Calculated properties

* rhombohedral SnAs2Te4 (space group #166): r2SCAN meta-GGA energy of formation -0.04 eV/atom
* tetragonal AcGeS (space group #129): r²SCAN+rVV10 energy of formation -1.53 eV/atom